We ran rev-vdW-DF2 on the reaction RhCp(CO)2* → Rh(cyclo[CCHCHCHCH])(CO)2* + H* on Rh(211) precovered with 7.9 O per nm² (1.78 nm² cell) (remark: the layer rearranges into a higher form than its reference, and a lower one may exist) and found that its C-H bond length in the transition state (breaking bond) is 1.69 Å, its magnitude of the imaginary vibrational wavenumber at the saddle point, slab kept rigid is 638 cm-1, its q_ads(TS), net Bader charge is -0.09 e and its ZPE correction to Ea,fwd is -0.10 eV.
When the reaction Ru(CH3)Cp(CO)2* → Ru(CH2)Cp(CO)2* + H* on Ru(0001) precovered with 6.3 CH3 per nm² (1.59 nm² cell) is calculated with rev-vdW-DF2 (remark: the barrier may be too high, as the path starts above the reactants' lowest state; the layer rearranges into a higher form than its reference, and a lower one may exist; the search may have missed a lower arrangement of the layer), the C-H bond length in the transition state (breaking bond) is 1.47 Å, the magnitude of the imaginary vibrational wavenumber at the saddle point, slab kept rigid is 737 cm-1, the q_ads(TS), net Bader charge is -0.98 e and the ZPE correction to Ea,fwd is -0.15 eV.
When the reaction Ir(C2H4)2(acac)* → Ir(CH3C(O)CC(CH3)O)(C2H4)2* + H* on Ir(111) precovered with 5.6 CO per nm² (1.61 nm² cell, acac: acetylacetonate) is calculated with rev-vdW-DF2 (remark: the barrier may be too high, as the path starts above the reactants' lowest state), the C-H bond length in the transition state (breaking bond) is 1.45 Å, the magnitude of the imaginary vibrational wavenumber at the saddle point, slab kept rigid is 663 cm-1, the q_ads(TS), net Bader charge is -0.03 e and the ZPE correction to Ea,fwd is -0.23 eV.